Simulation summary

When the reaction Si-O + H2S → Si-SH + H-O of one molecule with one Si-O bond in organosilicate glass (SiCOH) with one methyl group to each Si (modelled as Si22C22O33H66) (at one 1.62 Å bond picked as typical, with the attacked Si bonded to 3 O and 1 C, and the leaving O to 2 Si at an angle of 148° to the bond) is calculated with r²SCAN+rVV10 (remark: not checked against measurements; the glass is a bond-switching model), the reactant complex energy with respect to the isolated molecule and the empty glass is -0.43 eV.
When the reaction Ca-O + HF → Ca-F + H-O of one molecule with one Ca-O bond in amorphous phase of CaMgSi2O6 (typical Ca–O bond of 2.36 Å, with 6 O around the attacked Ca and 1 Si, 1 Mg and 1 Ca on the leaving O, at angles of 104° and 129° to the bond) is calculated with r²SCAN+rVV10 (remark: not checked against measurements; a learned potential made the glass; other bonds change too; the search is unsure in glasses with a metal), the reactant complex energy with respect to the isolated molecule and the empty glass is -0.69 eV.
When the reaction Ge-Se + H2S → Ge-SH + H-Se of one molecule with one Ge-Se bond in amorphous GeSe2 (at one 2.39 Å bond picked as typical, with the attacked Ge bonded to 4 Se, and the leaving Se to 2 Ge at an angle of 80° to the bond) is calculated with rev-vdW-DF2 on r²SCAN+rVV10 geometries (remark: not checked against measurements; a learned potential made the glass), the reactant complex energy with respect to the isolated molecule and the empty glass is 0.30 eV.
When the reaction Ta-N + NH3 → Ta-NH2 + H-N of one molecule with one Ta-N bond in amorphous phase of Ta3N5 (one bond chosen for a low-lying TS, d(Ta–N) = 1.97 Å, ∠Ta–N–Ta = 100° and 135° from this bond, 5 N on the attacked Ta, 3 Ta on the leaving N) is calculated with PBE0-D3(BJ) on r²SCAN+rVV10 geometries (remark: not checked against measurements; a learned potential made the glass; other bonds change too; the search is unsure in glasses with a metal), the reactant complex energy with respect to the isolated molecule and the empty glass is -0.40 eV.
We ran PBE0-D3(BJ) on r²SCAN+rVV10 geometries on the reaction Hf-O + NH3 → Hf-NH2 + H-O of one molecule with one Hf-O bond in amorphous phase of HfAl2O5 (one Hf–O bond (3.89 Å, chosen for a low saddle-point energy), Hf under attack 6-fold coordinated by O, leaving O shared by 1 Al and 2 Hf at 64°, 67° and 134° to the bond) (remark: not checked against measurements; a learned potential made the glass; other bonds change too; the search is unsure in glasses with a metal; counted from a lower form of the glass) and found that its reactant complex energy with respect to the isolated molecule and the empty glass is -0.54 eV.
When the reaction Si-O + H2S → Si-SH + H-O of one molecule with one Si-O bond in CH2-bridged OSG (SiCOH) with CH2 at 25% of the bridging sites (modeled as Si32C16O48H32) (a single typical 1.62 Å bond between the attacked Si (bound to 3 O, 1 C) and the leaving O (bound to 2 Si, bond angle 133°)) is calculated with r²SCAN on r²SCAN+rVV10 geometries (remark: not checked against measurements; the glass is a bond-switching model), the reactant complex energy with respect to the isolated molecule and the empty glass is -0.30 eV.
When the reaction Si-C + H2S → Si-SH + H-C of one molecule with one Si-C bond in amorphous SiC:H with a hydrogen content of 42 at.% (simulation cell Si40C44H60) (one Si–C bond (1.9 Å, chosen for a low saddle-point energy), Si under attack 4-fold coordinated by C, leaving C 4-fold by Si at 86°, 121° and 122° to the bond) is calculated with r²SCAN+rVV10 (remark: not checked against measurements; the glass is a bond-switching model), the reactant complex energy with respect to the isolated molecule and the empty glass is 0.30 eV.
We ran rev-vdW-DF2 on r²SCAN+rVV10 geometries on the reaction Al-O + H2O → Al-OH + H-O of one molecule with one Al-O bond in amorphous phase of LaAlO3 (attack on Al in one AlO4 unit, breaking a representative 1.73 Å bond to O with 2 Al and 2 La neighbors at 84°, 118° and 131° to that bond) (remark: not checked against measurements; a learned potential made the glass; other bonds change too; the search is unsure in glasses with a metal) and found that its reactant complex energy with respect to the isolated molecule and the empty glass is -0.22 eV.
We ran r²SCAN on r²SCAN+rVV10 geometries on the reaction Si-N + H2S → Si-SH + H-N of one molecule with one Si-N bond in amorphous phase of Si2N2O (attack at Si bearing 1 O and 3 N, one 1.73 Å bond chosen as representative, leaving N attached to 3 Si with its other bonds 108° and 111° from it) (remark: not checked against measurements; a learned potential made the glass) and found that its reactant complex energy with respect to the isolated molecule and the empty glass is 0.48 eV.
We ran r²SCAN+rVV10 on the reaction Si-O + H2S → Si-SH + H-O of one molecule with one Si-O bond in B- and P-doped silica glass with B:P:Si = 3:2:14 (simulated as Si28B6P4O75) (breaking one 1.62 Å bond, chosen for its low saddle-point energy, between an attacked Si with 4 O ligands and a leaving O linking 2 Si at an angle of 144°) (remark: not checked against measurements; the glass is a bond-switching model) and found that its reactant complex energy with respect to the isolated molecule and the empty glass is -0.33 eV.
We ran PBE0-D3(BJ) on r²SCAN+rVV10 geometries on the reaction Hf-O + H2S → Hf-SH + H-O of one molecule with one Hf-O bond in amorphous HfO2 (at one 2.08 Å bond picked for a low transition state and for a low product, with the attacked Hf bonded to 6 O, and the leaving O to 3 Hf at angles of 106° and 147° to the bond) (remark: not checked against measurements; a learned potential made the glass; other bonds change too; the search is unsure in glasses with a metal) and found that its reactant complex energy with respect to the isolated molecule and the empty glass is 0.16 eV.
We ran rev-vdW-DF2 on r²SCAN+rVV10 geometries on the reaction Si-O + HBr → Si-Br + H-O of one molecule with one Si-O bond in SiCO glass without hydrogen (carbon content 9 at.%, represented by Si42C10O64) (a single typical 1.67 Å bond between the attacked Si (bound to 3 O, 1 C) and the leaving O (bound to 2 Si, bond angle 131°)) (remark: not checked against measurements; the glass is a bond-switching model) and found that its reactant complex energy with respect to the isolated molecule and the empty glass is -0.49 eV.
We ran PBE0-D3(BJ) on r²SCAN+rVV10 geometries on the reaction Si-Si + H2S → Si-SH + H-Si of one molecule with one Si-Si bond in hydrogenated a-Si containing 10 atomic percent hydrogen (represented by H12Si108) (representative site, Si–Si bond 2.29 Å, attacked Si bound to 1 H and 3 Si, leaving Si bound to 4 Si at 103°, 113° and 123° to the bond) (remark: not checked against measurements; a learned potential made the glass; some cells of the glass have a lower form) and found that its reactant complex energy with respect to the isolated molecule and the empty glass is 0.10 eV.
When the reaction Nb-O + HF → Nb-F + H-O of one molecule with one Nb-O bond in amorphous phase of Nb2O5 (for one representative 1.9 Å Nb–O bond, attacked Nb coordinated by 6 O, leaving O by 3 Nb, at 106° and 131° to the breaking bond) is calculated with rev-vdW-DF2 on r²SCAN+rVV10 geometries (remark: not checked against measurements; a learned potential made the glass; other bonds change too; the search is unsure in glasses with a metal), the reactant complex energy with respect to the isolated molecule and the empty glass is -0.34 eV.
We ran PBE0-D3(BJ) on r²SCAN+rVV10 geometries on the reaction Si-O + CH3OH → Si-OCH3 + H-O of one molecule with one Si-O bond in P2O5-SiO2 glass with an atomic ratio Si:P of 8:1 (model composition Si32P4O74) (single site chosen for low TS energy, bond length: 1.63 Å, attacked Si coordination: 4 O, leaving O coordination: 1 P + 1 Si, bond angle at that O: 155°) (remark: not checked against measurements; the glass is a bond-switching model) and found that its reactant complex energy with respect to the isolated molecule and the empty glass is -0.46 eV.
When the reaction Se-Se + HF → Se-F + H-Se of one molecule with one Se-Se bond in amorphous As2Se3 (at one 2.33 Å bond picked as typical, with the attacked Se bonded to 1 Se and 1 As, and the leaving Se to 1 Se and 1 As at an angle of 103° to the bond) is calculated with rev-vdW-DF2 on r²SCAN+rVV10 geometries (remark: not checked against measurements; a learned potential made the glass), the reactant complex energy with respect to the isolated molecule and the empty glass is -0.43 eV.
We ran r²SCAN+rVV10 on the reaction Ge-Se + HF → Ge-F + H-Se of one molecule with one Ge-Se bond in amorphous phase of GeSe (for one 2.4 Å Ge–Se bond selected for low product energy, attacked Ge coordinated by 4 Se, leaving Se by 2 Ge, Ge–Se–Ge angle 94°) (remark: not checked against measurements; a learned potential made the glass) and found that its reactant complex energy with respect to the isolated molecule and the empty glass is -0.20 eV.
When the reaction Si-O + HBr → Si-Br + H-O of one molecule with one Si-O bond in standard-density a-SiO2 network prepared by the bond-switch technique (one typical bond, r = 1.61 Å, θ(Si–O–Si) = 146°, nearest neighbors of attacked Si: 4 O, of leaving O: 2 Si) is calculated with PBE0-D3(BJ) on r²SCAN+rVV10 geometries (remark: not checked against measurements; the glass is a bond-switching model), the reactant complex energy with respect to the isolated molecule and the empty glass is 1.09 eV.
When the reaction Si-O + HCl → Si-Cl + H-O of one molecule with one Si-O bond in non-crystalline SiOₓ of composition x = 1.5 (Si44O66 cell) (for one 1.63 Å Si–O bond selected for low product energy, attacked Si coordinated by 4 O, leaving O by 2 Si, Si–O–Si angle 153°) is calculated with PBE0-D3(BJ) on r²SCAN+rVV10 geometries (remark: not checked against measurements; the glass is a bond-switching model), the reactant complex energy with respect to the isolated molecule and the empty glass is -0.07 eV.
When the reaction Mg-O + H2 → Mg-H + H-O of one molecule with one Mg-O bond in amorphous phase of MgSiO3 (for one 1.91 Å bond chosen for a low-energy transition state, attacked Mg bonded to 5 O, leaving O bonded to 1 Si and 2 Mg at 88° and 170° to that bond) is calculated with rev-vdW-DF2 on r²SCAN+rVV10 geometries (remark: not checked against measurements; a learned potential made the glass; other bonds change too; the search is unsure in glasses with a metal), the reactant complex energy with respect to the isolated molecule and the empty glass is -0.19 eV.
When the reaction Si-N + CH3OH → Si-OCH3 + H-N of one molecule with one Si-N bond in amorphous SiOCN containing 11 atomic percent hydrogen (modeled as Si40O40N18C10H14) (attack at Si bearing 2 O and 2 N, one 1.72 Å bond chosen as representative, leaving N attached to 3 Si with its other bonds 122° and 127° from it) is calculated with r²SCAN on r²SCAN+rVV10 geometries (remark: not checked against measurements; the glass is a bond-switching model), the reactant complex energy with respect to the isolated molecule and the empty glass is 0.17 eV.
We ran r²SCAN on r²SCAN+rVV10 geometries on the reaction S-S + HBr → S-Br + H-S of one molecule with one S-S bond in amorphous phase of GeS2 (d(S–S) = 2.06 Å for a single typical bond, attacked S: 1 S, 1 Ge, leaving S: 1 S, 1 Ge, 94° to the bond) (remark: not checked against measurements; a learned potential made the glass) and found that its reactant complex energy with respect to the isolated molecule and the empty glass is -0.15 eV.
We ran r²SCAN+rVV10 on the reaction Si-O + H2S → Si-SH + H-O of one molecule with one Si-O bond in organosilica glass (SiCOH) with Si:CH3 = 3:1 (model composition Si30C10O55H30) (one typical bond, r = 1.62 Å, θ(Si–O–Si) = 136°, nearest neighbors of attacked Si: 4 O, of leaving O: 2 Si) (remark: not checked against measurements; the glass is a bond-switching model) and found that its reactant complex energy with respect to the isolated molecule and the empty glass is -0.43 eV.
When the reaction Si-Si + HCl → Si-Cl + H-Si of one molecule with one Si-Si bond in Si-rich a-SiN:H with 13 at.% H (Si52N56H16 model) (Si–Si scission at a site chosen as representative, 2.41 Å bond, target Si bound to 1 H, 2 N and 1 Si, leaving-group Si to 3 N and 1 Si at 107°, 110° and 111° to the cleaved bond) is calculated with PBE0-D3(BJ) on r²SCAN+rVV10 geometries (remark: not checked against measurements; the glass is a bond-switching model), the reactant complex energy with respect to the isolated molecule and the empty glass is 1.40 eV.